formula  space group  case  functional  maximum long-time d-shell magnetic moment in the paramagnetic phase [μB]  largest instantaneous d-shell moment m_inst [μB]
Fe3Ge  Pm-3m  Li substituting for Ge, 1 in 8  PBEsol+DMFT  1.833  2.349